Relaxed structures from a DFT study of these cases:
- Sn on Ga's site with added F near the interface of amorphous HfO2 on amorphous InGaZnO4
- Sn on Ga's site near the interface of amorphous HfO2 on amorphous InGaZnO4

They can include metastable forms and reference structures, such as a clean host or a free molecule. Learned potentials proposed many of the starting structures, and made any amorphous part.

A periodic cell (FGa19Hf40In20O160SnZn20), relaxed in r2SCAN:
261
Lattice="11 0 0 0 11 0 0 0 26.3517" pbc="T T T"
O 7.881 1.045 0.049
O 6.061 8.401 0.077
In 1.734 9.331 0.21
O 4.377 5.717 0.444
O 5.201 0.086 0.467
Ga 0.866 4.357 0.714
O 3.438 8.279 0.68
In 9.53 2.165 0.886
O 10.381 5.612 0.883
Zn 5.255 2.023 0.989
O 0.217 7.98 1.113
O 7.622 9.769 1.528
Zn 6.997 7.505 1.554
O 7.189 5.427 1.675
In 4.858 9.567 1.817
In 9.704 9.585 1.838
O 0.763 10.3 1.838
In 1.895 1.05 1.902
O 0.775 2.856 1.982
O 1.847 5.382 1.978
Zn 7.277 0.587 2.066
O 3.678 2.154 2.181
Ga 8.998 5.509 2.226
In 3.64 6.613 2.209
O 8.795 7.456 2.286
O 6.641 2.41 2.361
Ga 0.651 6.781 2.459
O 9.276 0.834 2.615
O 9.231 3.658 2.63
Zn 2.946 3.781 2.842
O 5.385 7.742 2.756
O 3.222 10.449 2.824
Zn 6.198 4.2 2.855
O 1.987 7.825 3.138
O 4.524 4.868 3.434
O 5.857 10.849 3.401
O 10.468 5.932 3.631
Ga 1.637 9.62 3.554
Zn 4.255 0.948 3.695
In 0.111 3.852 3.782
Zn 8.16 2.446 3.85
O 10.345 9.286 3.904
O 1.243 0.617 4.076
O 2.01 3.984 4.546
O 7.704 5.951 4.509
In 9.137 7.601 4.488
In 10.204 0.368 4.56
In 5.833 7.146 4.704
Ga 6.843 10.358 4.842
O 3.72 6.819 4.908
O 7.304 8.63 4.983
O 10.174 2.598 5.136
O 6.788 3.23 5.052
O 8.174 0.661 5.196
O 3.765 1.732 5.377
O 2.095 9.431 5.421
In 3.677 4.788 5.49
Ga 7.29 4.779 5.878
In 2.054 0.617 6.058
Zn 5.438 2.151 6.084
Ga 3.036 7.998 6.093
O 6 0.068 6.346
O 5.67 5.587 6.278
O 9.926 7.505 6.444
O 10.979 10.728 6.447
O 4.772 8.47 6.72
Zn 0.422 8.778 6.676
Ga 10.635 2.993 6.879
Ga 7.751 0.963 7.051
O 0.119 4.72 7.208
O 1.836 7.378 7.322
O 8.361 4.841 7.38
O 3.313 4.439 7.491
Ga 9.807 6.02 7.472
Ga 4.915 10.126 7.499
O 1.013 1.899 7.554
O 9.203 2.13 7.737
O 6.479 2.216 7.729
Zn 5.61 6.954 7.666
O 3.194 10.752 7.686
Zn 1.75 5.544 7.974
O 8.475 10.544 7.971
In 10.414 0.33 8.391
O 7.21 7.232 8.673
O 0.661 9.479 8.727
In 7.844 3.408 8.953
Zn 2.026 2.281 9.107
O 5.783 10.39 9.099
Ga 4.221 4.519 9.171
O 4.539 6.408 9.16
O 10.386 6.47 9.208
In 7.685 9.137 9.199
Ga 2.38 10.029 9.201
Zn 5.503 1.454 9.417
O 3.923 2.704 9.523
Ga 0.007 8.152 9.856
O 3.639 8.891 9.935
O 6.13 4.425 9.962
O 2.393 5.368 9.956
O 2.153 0.495 10.224
O 10.114 0.801 10.342
O 7.189 1.905 10.342
Ga 3.179 7.075 10.41
O 9.399 8.77 10.402
In 6.352 6.52 10.522
O 9.134 3.871 10.562
Ga 9.676 5.615 10.703
O 1.344 2.812 10.881
O 1.444 7.81 10.952
O 6.649 8.764 11.071
O 4.918 0.799 11.233
Sn 4.975 9.853 11.152
Zn 0.635 0.544 11.493
In 8.379 0.67 11.477
Ga 1.686 4.488 11.53
In 3.282 1.981 11.58
O 8.21 6.32 11.55
Zn 6.728 3.292 11.745
O 4.553 6.754 11.729
O 0.039 5.28 11.89
O 3.423 4.059 12.131
In 8.678 8.289 12.412
In 9.883 3.264 12.527
O 1.058 10.081 12.74
O 9.022 10.255 12.734
Ga 1.199 8.269 12.841
O 7.957 2.168 12.948
Ga 4.42 5.352 12.895
O 4.177 9.356 12.899
O 10.851 1.553 13.096
O 6.125 4.533 13.117
F 6.502 10.861 13.162
O 10.517 7.548 13.301
O 2.764 1.251 13.428
O 2.125 6.718 13.435
O 1.095 3.932 13.637
Zn 7.695 5.785 13.713
O 7.239 7.639 13.729
Zn 5.655 8.572 13.861
Zn 10.46 10.664 13.882
O 9.386 4.689 13.971
Zn 2.913 10.38 14.03
Hf 0.281 5.784 14.143
Hf 1.358 2.162 14.514
Hf 7.157 1.058 14.703
O 4.301 5.625 14.726
O 1.814 8.792 14.884
O 5.461 2.317 15.15
O 8.69 10.963 15.329
Hf 5.629 4.292 15.443
Hf 3.048 7.239 15.36
O 0.47 0.291 15.484
O 4.774 8.315 15.553
O 7.322 5.227 15.651
O 8.247 2.476 15.761
O 1.675 5.746 15.829
O 2.74 2.673 15.947
O 10.908 2.784 15.913
O 10.221 6.044 15.902
O 5.894 10.9 15.887
O 3.077 10.841 16.025
Hf 9.168 4.304 16.177
Hf 9.77 1.158 16.501
Hf 4.375 1.242 16.585
Hf 1.26 9.771 16.72
O 7.529 7.865 16.939
Hf 5.98 9.157 17.057
O 2.412 7.868 17.245
O 10.782 8.269 17.158
O 5.354 4.407 17.376
Hf 0.595 6.438 17.447
Hf 1.698 3.343 17.583
O 10.86 4.358 17.668
O 10.261 10.614 17.77
O 8.296 4.648 17.963
O 5.8 1.567 18.062
O 5.154 7.55 18.103
Hf 8.996 8.718 18.14
Hf 6.757 6.146 18.165
O 9.236 1.957 18.31
O 3.402 2.296 18.342
O 7.512 10.125 18.333
O 2.093 10.296 18.419
O 2.094 5.15 18.586
O 4.853 10.11 18.557
O 0.92 1.977 18.763
Hf 3.492 8.551 19.058
Hf 5.191 3.282 19.173
Hf 9.776 3.741 19.287
O 10.575 6.194 19.33
O 8.124 7.195 19.273
Hf 9.814 0.431 19.65
Hf 6.262 0.321 19.714
Hf 2.544 0.845 19.749
O 5.823 5.331 19.744
O 1.644 7.796 19.756
O 9.98 9.126 19.928
O 6.806 2.545 20.198
O 4.538 1.306 20.428
Hf 1.356 5.789 20.387
O 8.616 4.758 20.539
O 8.126 0.098 20.717
O 0.558 0.217 20.701
O 0.364 4.075 20.736
O 4.234 7.645 20.72
O 2.96 9.954 20.666
O 9.691 2.193 20.777
O 4.132 3.869 20.807
Hf 9.246 6.639 20.946
Hf 0.781 9.144 21.082
O 2.259 2.057 21.415
O 5.983 9.976 21.464
Hf 4.659 5.755 21.591
Hf 7.5 3.584 21.767
O 0.128 7.058 21.778
Hf 0.368 2.29 21.892
O 7.927 7.844 21.867
O 2.524 5.942 22
Hf 4.112 2.366 22.334
O 6.497 5.249 22.302
Hf 4.177 9.245 22.282
Hf 7.899 9.802 22.33
O 2.077 8.698 22.638
O 10.086 9.587 22.552
O 4.005 0.248 22.859
O 6.15 2.445 22.902
O 8.931 5.636 22.876
O 5.093 7.422 23.127
O 4.148 4.317 23.222
O 8.711 2.917 23.256
O 0.601 0.848 23.466
O 0.404 3.435 23.544
Hf 1.518 6.969 23.461
Hf 7.236 6.763 23.579
O 8.51 0.163 23.954
O 7.279 8.809 24.085
O 3.264 2.152 24.318
Hf 9.684 4.43 24.361
Hf 10.38 10.446 24.362
O 3.946 9.287 24.537
O 6.115 0.322 24.565
Hf 7.319 1.994 24.571
O 0.074 6.037 24.609
O 2.934 6.345 24.717
Hf 4.12 0.265 24.875
O 5.884 5.848 24.892
O 0.591 8.648 24.882
Hf 1.198 2.076 25.016
Hf 3.996 4.351 25.184
O 8.469 6.379 25.275
Hf 4.562 7.42 25.323
O 8.238 3.604 25.623
O 5.571 3.078 25.74
Hf 7.254 10.031 25.776
O 10.787 0.813 25.927
O 10.736 3.348 25.934
Hf 10.143 7.297 25.869
O 9.29 9.282 25.898
O 2.252 3.705 26.018
O 2.378 0.407 26.116
Zn 6.841 4.825 26.232

A periodic cell (FGa19Hf40In20O160SnZn20), relaxed in r2SCAN:
261
Lattice="11 0 0 0 11 0 0 0 26.3517" pbc="T T T"
O 7.861 1.048 0.062
O 6.052 8.397 0.103
In 1.73 9.312 0.222
O 4.384 5.71 0.438
O 5.185 0.083 0.453
Ga 0.876 4.346 0.708
O 3.441 8.267 0.667
In 9.523 2.175 0.882
O 10.382 5.601 0.89
Zn 5.247 2.019 0.99
O 0.214 7.966 1.111
O 7.621 9.776 1.534
Zn 6.986 7.512 1.592
O 7.187 5.434 1.688
In 4.843 9.57 1.816
In 9.697 9.575 1.845
O 0.75 10.297 1.832
In 1.883 1.048 1.892
O 0.758 2.852 1.975
O 1.851 5.372 1.974
Zn 7.277 0.6 2.072
O 3.663 2.153 2.176
Ga 8.998 5.513 2.236
In 3.644 6.605 2.211
O 8.794 7.46 2.296
O 6.622 2.421 2.37
Ga 0.651 6.768 2.46
O 9.266 0.846 2.621
O 9.218 3.66 2.643
O 5.369 7.753 2.779
O 3.203 10.455 2.821
Zn 2.941 3.774 2.862
Zn 6.191 4.215 2.873
O 1.982 7.828 3.118
O 4.509 4.865 3.443
O 5.843 10.863 3.389
Ga 1.612 9.619 3.55
O 10.463 5.93 3.636
Zn 4.238 0.955 3.701
In 0.1 3.842 3.786
Zn 8.135 2.468 3.867
O 10.335 9.298 3.909
O 1.215 0.641 4.066
O 7.671 5.986 4.527
In 9.126 7.61 4.503
In 10.182 0.381 4.569
O 1.996 3.985 4.56
In 5.802 7.194 4.749
Ga 6.835 10.387 4.833
O 3.683 6.812 4.898
O 7.299 8.663 4.973
O 6.765 3.27 5.064
O 8.159 0.692 5.212
O 10.175 2.628 5.177
O 3.752 1.745 5.384
O 2.063 9.441 5.4
In 3.662 4.797 5.508
Ga 7.261 4.822 5.898
In 2.006 0.657 6.045
Zn 5.432 2.167 6.097
Ga 2.989 8.001 6.065
O 5.966 0.095 6.319
O 5.641 5.626 6.316
O 9.915 7.523 6.454
O 10.964 10.739 6.461
O 4.743 8.475 6.671
Zn 0.396 8.796 6.723
Ga 10.617 3.044 6.924
Ga 7.735 0.964 7.081
O 0.084 4.763 7.342
O 1.818 7.424 7.34
O 8.36 4.873 7.381
Ga 4.819 10.158 7.406
O 3.276 4.492 7.518
Ga 9.775 6.09 7.548
O 0.995 1.927 7.575
O 3.089 10.733 7.646
O 6.481 2.228 7.743
Zn 5.563 7.002 7.721
O 9.19 2.143 7.76
Zn 1.733 5.606 8.032
O 8.448 10.534 7.994
In 10.382 0.354 8.393
O 7.234 7.236 8.642
O 0.59 9.498 8.803
In 7.856 3.488 8.956
O 5.614 10.425 9.011
Zn 2.008 2.28 9.134
Ga 4.204 4.542 9.175
O 4.492 6.456 9.228
Ga 2.34 10.018 9.192
O 10.326 6.629 9.279
In 7.677 9.122 9.27
Zn 5.589 1.512 9.471
O 3.911 2.708 9.526
O 6.072 4.471 9.891
O 2.377 5.396 10.035
Ga 10.964 8.266 10.049
O 3.573 8.892 9.955
O 2.203 0.467 10.269
O 10.228 0.841 10.36
O 7.241 2.122 10.392
O 9.238 3.936 10.524
In 6.344 6.465 10.513
Ga 3.147 7.11 10.513
O 9.348 8.883 10.617
F 7.237 10.615 10.708
Ga 9.674 5.697 10.753
O 1.33 2.789 10.92
Sn 5.035 9.917 10.982
O 1.421 7.865 11.1
O 6.419 8.47 11.069
O 5.043 0.866 11.34
In 8.574 0.868 11.514
Zn 0.719 0.532 11.581
In 3.319 1.929 11.559
Ga 1.684 4.465 11.568
O 8.202 6.347 11.618
Zn 6.699 3.271 11.825
O 0.05 5.323 11.923
O 4.48 6.738 11.885
O 3.417 3.965 12.176
In 9.985 3.318 12.486
In 8.619 8.447 12.56
O 0.341 9.939 12.624
O 4.329 9.495 12.796
Ga 4.402 5.253 12.922
O 7.958 2.227 13.023
Ga 1.072 8.306 12.987
O 6.136 4.543 13.128
O 8.298 10.536 13.144
O 10.751 1.522 13.153
O 2.617 0.998 13.292
O 10.407 7.498 13.428
Zn 5.512 8.162 13.443
O 2.034 6.686 13.496
O 1.08 3.879 13.58
Zn 7.773 5.782 13.677
O 7.241 7.618 13.827
O 9.4 4.637 14.004
Zn 10.246 10.687 13.996
Hf 0.24 5.739 14.169
Zn 3.272 10.331 14.159
Hf 1.418 2.094 14.467
Hf 7.492 0.954 14.704
O 4.26 5.513 14.754
O 1.891 8.859 14.758
O 5.686 2.26 15.085
Hf 3.005 7.131 15.311
O 4.724 8.21 15.281
Hf 5.685 4.234 15.408
O 0.688 0.322 15.533
O 9 10.88 15.547
O 7.356 5.201 15.652
O 6.108 10.834 15.743
O 8.47 2.365 15.79
O 2.883 2.615 15.815
O 0.112 2.814 15.928
O 1.658 5.633 15.863
O 10.21 6.034 15.943
O 3.38 10.731 16.061
Hf 9.192 4.285 16.205
Hf 4.539 1.272 16.521
Hf 10.053 1.183 16.651
Hf 1.314 9.735 16.724
Hf 5.831 9.04 16.759
O 7.516 8.076 16.927
O 10.815 8.274 17.14
O 2.405 7.856 17.157
O 5.393 4.283 17.339
Hf 1.772 3.37 17.452
Hf 0.599 6.417 17.472
O 10.881 4.336 17.668
O 5.076 7.399 17.887
O 10.5 10.606 17.884
O 5.851 1.468 18.043
O 8.301 4.635 17.966
Hf 9.044 8.779 18.136
Hf 6.744 6.118 18.161
O 3.472 2.298 18.251
O 2.273 10.264 18.347
O 9.325 1.991 18.357
O 5.115 9.909 18.527
O 1.031 1.953 18.586
O 2.114 5.149 18.564
O 7.966 10.417 18.597
Hf 3.548 8.5 19.014
Hf 5.214 3.219 19.152
O 8.117 7.199 19.193
Hf 9.82 3.803 19.325
O 10.586 6.123 19.33
Hf 9.649 0.432 19.682
Hf 2.551 0.849 19.668
O 5.835 5.302 19.703
O 1.66 7.771 19.688
Hf 6.302 0.248 19.754
O 9.973 8.903 19.992
O 6.837 2.508 20.163
O 4.548 1.273 20.364
Hf 1.389 5.764 20.385
O 0.506 0.178 20.616
O 8.625 4.801 20.554
O 2.986 9.926 20.614
O 0.435 4.025 20.715
O 4.262 7.594 20.656
O 9.674 2.225 20.803
O 4.159 3.832 20.788
Hf 9.259 6.721 20.914
O 8.088 0.188 20.957
Hf 0.795 9.123 21.039
O 2.266 2 21.369
O 5.973 9.918 21.445
Hf 4.676 5.718 21.592
Hf 7.536 3.532 21.737
O 0.167 7.022 21.758
Hf 0.381 2.24 21.882
O 7.884 7.831 21.859
O 2.553 5.933 21.994
Hf 4.119 2.332 22.315
O 6.516 5.197 22.287
Hf 4.173 9.22 22.252
Hf 7.883 9.779 22.407
O 2.075 8.688 22.604
O 10.058 9.555 22.569
O 4.019 0.22 22.832
O 6.153 2.414 22.87
O 8.966 5.664 22.874
O 5.086 7.382 23.091
O 4.151 4.285 23.21
O 8.693 2.91 23.281
O 0.607 0.813 23.452
O 0.4 3.402 23.52
Hf 1.527 6.962 23.458
Hf 7.249 6.719 23.559
O 8.508 0.117 24.021
O 7.255 8.754 24.125
O 3.254 2.116 24.286
Hf 9.683 4.425 24.357
Hf 10.39 10.419 24.372
O 3.952 9.261 24.507
O 6.114 0.298 24.552
Hf 7.292 1.995 24.586
O 0.094 6.021 24.611
O 2.95 6.333 24.705
Hf 4.115 0.238 24.859
O 5.888 5.829 24.88
O 0.603 8.627 24.878
Hf 1.197 2.063 25.002
Hf 4.006 4.346 25.177
O 8.479 6.331 25.277
Hf 4.58 7.413 25.316
O 8.244 3.592 25.644
O 5.571 3.052 25.717
Hf 7.258 10.024 25.791
O 10.781 0.814 25.918
O 10.746 3.349 25.92
Hf 10.146 7.274 25.871
O 9.295 9.253 25.909
O 2.265 3.684 26.008
O 2.372 0.384 26.101
Zn 6.871 4.847 26.235

A periodic cell (FGa19Hf40In20O160SnZn20), relaxed in r2SCAN:
261
Lattice="11 0 0 0 11 0 0 0 26.3517" pbc="T T T"
O 7.901 1.025 0.05
O 6.084 8.383 0.07
In 1.753 9.312 0.212
O 4.404 5.7 0.439
O 5.216 0.072 0.466
Ga 0.886 4.345 0.709
O 3.462 8.264 0.676
In 9.545 2.155 0.884
O 10.391 5.592 0.871
Zn 5.269 2.009 0.989
O 0.236 7.96 1.112
O 7.634 9.754 1.525
Zn 7.016 7.494 1.554
O 7.205 5.415 1.679
In 4.875 9.556 1.818
In 9.718 9.573 1.834
O 0.779 10.285 1.833
In 1.909 1.038 1.895
O 0.796 2.849 1.981
O 1.865 5.375 1.97
Zn 7.293 0.574 2.064
O 3.691 2.145 2.177
Ga 9.017 5.497 2.22
In 3.662 6.6 2.201
O 8.814 7.444 2.281
O 6.654 2.398 2.363
Ga 0.674 6.771 2.464
O 9.293 0.817 2.608
O 9.245 3.644 2.63
Zn 2.957 3.769 2.845
O 5.404 7.732 2.752
O 3.235 10.441 2.82
Zn 6.213 4.191 2.865
O 2.008 7.817 3.136
O 4.534 4.862 3.432
O 5.87 10.841 3.402
Ga 1.649 9.612 3.549
O 10.484 5.921 3.625
Zn 4.269 0.94 3.692
In 0.125 3.84 3.781
Zn 8.165 2.444 3.854
O 10.361 9.278 3.9
O 1.25 0.617 4.065
O 2.022 3.991 4.546
O 7.719 5.953 4.516
In 9.153 7.595 4.486
In 10.21 0.364 4.551
In 5.853 7.154 4.705
Ga 6.853 10.363 4.85
O 3.744 6.83 4.907
O 6.79 3.244 5.046
O 7.323 8.637 4.981
O 10.188 2.596 5.139
O 8.18 0.675 5.193
O 3.773 1.732 5.368
O 2.105 9.434 5.413
In 3.692 4.8 5.484
Ga 7.298 4.785 5.885
In 2.058 0.621 6.046
Zn 5.437 2.165 6.087
Ga 3.055 8.01 6.088
O 6.004 0.082 6.348
O 5.682 5.6 6.283
O 9.94 7.5 6.442
O 10.984 10.722 6.434
O 4.784 8.492 6.722
Zn 0.434 8.773 6.671
Ga 10.646 2.997 6.882
Ga 7.748 0.982 7.052
O 0.121 4.724 7.226
O 1.851 7.38 7.309
O 8.361 4.852 7.393
O 1.024 1.898 7.547
O 3.328 4.436 7.483
Ga 9.808 6.027 7.486
Ga 4.912 10.148 7.504
O 9.207 2.142 7.737
O 6.481 2.24 7.728
Zn 5.621 6.975 7.665
O 3.184 10.757 7.677
Zn 1.764 5.547 7.955
O 8.462 10.551 7.96
In 10.41 0.324 8.365
O 7.208 7.266 8.683
O 0.656 9.476 8.721
In 7.853 3.418 8.963
Zn 2.057 2.272 9.094
O 5.759 10.437 9.112
Ga 4.235 4.534 9.161
O 4.541 6.42 9.154
O 10.356 6.486 9.226
In 7.667 9.173 9.22
Ga 2.372 10.031 9.194
Zn 5.505 1.481 9.443
O 3.934 2.729 9.544
O 2.39 5.387 9.932
Ga 10.986 8.168 9.866
O 3.64 8.901 9.924
O 6.135 4.441 9.974
O 2.191 0.503 10.221
O 10.135 0.792 10.31
O 7.206 1.911 10.339
Ga 3.175 7.091 10.405
O 9.387 8.809 10.42
In 6.336 6.55 10.528
O 9.098 3.886 10.617
Ga 9.648 5.632 10.727
O 1.349 2.824 10.854
O 1.437 7.821 10.944
O 6.611 8.791 11.072
Sn 4.945 9.895 11.161
O 4.919 0.846 11.282
Zn 0.665 0.603 11.467
In 8.439 0.72 11.482
Ga 1.656 4.514 11.476
In 3.272 2.022 11.617
O 8.186 6.359 11.554
Zn 6.73 3.323 11.742
O 4.533 6.754 11.73
O 0.034 5.31 11.893
O 3.355 4.095 12.174
In 8.652 8.315 12.424
In 9.85 3.304 12.603
O 1.047 10.094 12.707
Ga 1.192 8.282 12.829
O 8.96 10.285 12.777
Ga 4.383 5.375 12.922
O 4.097 9.373 12.881
O 10.8 1.546 13.027
O 7.894 2.166 12.968
O 6.092 4.541 13.141
F 6.404 10.769 13.21
O 10.501 7.581 13.3
O 2.657 1.301 13.443
O 2.114 6.737 13.433
O 0.977 3.934 13.683
O 7.192 7.693 13.729
Zn 7.618 5.849 13.752
Zn 10.47 10.665 13.831
Zn 5.631 8.684 13.86
O 9.295 4.769 13.963
Zn 2.845 10.42 14.008
Hf 0.26 5.816 14.154
Hf 1.239 2.166 14.565
Hf 7.029 1.076 14.691
O 4.285 5.621 14.762
O 1.775 8.818 14.884
O 5.29 2.298 15.132
Hf 3.036 7.278 15.349
Hf 5.615 4.267 15.444
O 8.511 10.96 15.359
O 0.354 0.3 15.483
O 4.762 8.342 15.545
O 10.548 2.748 15.678
O 7.264 5.293 15.716
O 7.988 2.51 15.806
O 1.661 5.8 15.807
O 10.202 6.024 15.922
O 5.796 10.9 15.904
O 2.556 2.684 16.034
O 2.986 10.879 16.017
Hf 9.116 4.287 16.134
Hf 9.605 1.14 16.481
Hf 4.336 1.214 16.618
Hf 1.22 9.796 16.727
O 7.535 7.871 16.93
Hf 5.973 9.149 17.057
O 2.403 7.888 17.24
O 10.773 8.258 17.163
O 5.318 4.355 17.371
Hf 0.598 6.429 17.436
O 10.944 4.263 17.591
Hf 1.81 3.373 17.763
O 10.235 10.62 17.758
O 8.34 4.64 17.962
O 5.817 1.543 18.07
Hf 6.784 6.129 18.108
O 5.16 7.537 18.087
Hf 8.993 8.72 18.138
O 9.234 1.96 18.313
O 7.494 10.117 18.329
O 3.445 2.25 18.394
O 2.071 10.297 18.43
O 4.829 10.105 18.549
O 2.155 5.221 18.612
O 0.937 1.978 18.852
Hf 3.489 8.534 19.047
Hf 5.251 3.264 19.184
O 8.141 7.173 19.249
Hf 9.831 3.741 19.255
O 10.584 6.115 19.303
Hf 9.846 0.441 19.648
Hf 6.284 0.306 19.716
O 5.861 5.309 19.709
Hf 2.57 0.804 19.79
O 1.631 7.799 19.755
O 9.992 9.114 19.923
O 6.845 2.515 20.212
Hf 1.373 5.811 20.41
O 4.572 1.277 20.456
O 8.651 4.732 20.52
O 8.159 0.083 20.712
O 0.57 0.201 20.729
O 0.426 4.062 20.717
O 4.24 7.618 20.704
O 2.978 9.926 20.671
O 9.709 2.206 20.777
O 4.159 3.849 20.797
Hf 9.252 6.61 20.924
Hf 0.775 9.134 21.095
O 2.292 2.034 21.44
O 6.009 9.946 21.461
Hf 4.689 5.732 21.571
Hf 7.562 3.56 21.769
O 0.133 7.034 21.77
Hf 0.395 2.289 21.887
O 7.952 7.818 21.859
O 2.548 5.929 22.012
Hf 4.149 2.347 22.337
O 6.525 5.225 22.278
Hf 4.2 9.218 22.279
Hf 7.924 9.779 22.324
O 2.091 8.678 22.638
O 10.108 9.56 22.558
O 4.028 0.223 22.861
O 6.188 2.434 22.904
O 8.945 5.592 22.861
O 5.117 7.396 23.114
O 4.176 4.301 23.214
O 8.748 2.887 23.275
O 0.614 0.837 23.466
O 0.431 3.428 23.54
Hf 1.541 6.954 23.47
Hf 7.255 6.736 23.567
O 8.528 0.137 23.953
O 7.301 8.784 24.077
O 3.295 2.136 24.322
Hf 9.703 4.417 24.37
Hf 10.399 10.435 24.365
O 3.972 9.261 24.53
O 6.134 0.306 24.565
Hf 7.34 1.978 24.576
O 0.093 6.024 24.607
O 2.955 6.33 24.721
Hf 4.14 0.242 24.874
O 5.907 5.825 24.883
O 0.61 8.632 24.885
Hf 1.22 2.061 25.011
Hf 4.018 4.332 25.176
O 8.494 6.356 25.259
Hf 4.59 7.4 25.319
O 8.258 3.589 25.635
O 5.593 3.063 25.742
Hf 7.273 10.011 25.77
O 10.808 0.799 25.928
O 10.759 3.329 25.93
Hf 10.16 7.282 25.869
O 9.308 9.265 25.899
O 2.272 3.693 26.012
O 2.396 0.387 26.11
Zn 6.852 4.806 26.238
